First-principles data

MgAl2O4 spinel (Fd-3m), Zn substituting for Al, 1 in 16
functional: DFT-PBEsol
total magnetization of the cell: 1 μB
largest atomic spin magnetic moment: 0.151 μB

barium uranium manganese oxide Ba2UMnO6 (Fm-3m), neutral Mn vacancy (V_Mn), 40 atoms/cell
functional: TM
total magnetization of the cell: 13 μB
largest atomic spin magnetic moment: 3.485 μB

ordered Zr0.75Ti0.25O2 (P-43m), N on the O site (N_O) (4-fold site), 12.5% N-doped
functional: optB88-vdW+U+SOC
total magnetization of the cell: 1 μB
largest atomic spin magnetic moment: 0.401 μB
max. abs. orbital moment on a single atom: 0.002 μB

inverse Heusler Fe2CoGe, Cd on the Ge site (Cd_Ge), 1-in-8 replacement
functional: DFT-PBEsol
remark: doubtful
total magnetization of the cell: 40.16 μB

2H-WS2, Si on the S site (Si_S), 1-in-16 replacement
functional: r²SCAN+D3(BJ)
remark: doubtful: the moment doesn't fit the electron count, so bands are partly filled on this k-mesh
total magnetization of the cell: 0.875 μB
largest atomic spin magnetic moment: 0.284 μB

ScAsO3 (R3m), Si on the As site (Si_As), 1-in-7 replacement
functional: r²SCAN-L
total magnetization of the cell: 1 μB
largest atomic spin magnetic moment: 0.314 μB

radium hafnium oxide RaHfO3 (Pm-3m), neutral antisite Ra on the Hf sublattice (Ra_Hf), 35 atoms/cell
functional: DFT-PBEsol
total magnetization of the cell: 1.999 μB
largest atomic spin magnetic moment: 0.325 μB

GeAs2, neutral As vacancy (site 4 of 4) in a sheet, 48-atom cell
functional: DFT-PBEsol
total magnetization of the cell: 1 μB
largest atomic spin magnetic moment: 0.123 μB

titanium vanadium selenide TiV2Se6, neutral antisite Ti on the vanadium sublattice (Ti_V) in a sheet, 27 atoms/cell
functional: DFT (LDA)
remark: doubtful
total magnetization of the cell: 3.615 μB

β-TeO3, Pt on the Te site (Pt_Te), 1-in-8 replacement
functional: mTASK
total magnetization of the cell: 1.998 μB
largest atomic spin magnetic moment: 0.592 μB

delafossite LaCuO2 (R-3m), Nb substituting for Cu, 1 in 8
functional: DFT-PBEsol
total magnetization of the cell: 2 μB
largest atomic spin magnetic moment: 1.242 μB

ordered In0.5Al0.5Sb (R3m), Ge on the Al site (Ge_Al) (site 2 of 2), 1-in-8 replacement
functional: DFT-PBEsol
remark: doubtful
total magnetization of the cell: 0.254 μB
largest atomic spin magnetic moment: 0.037 μB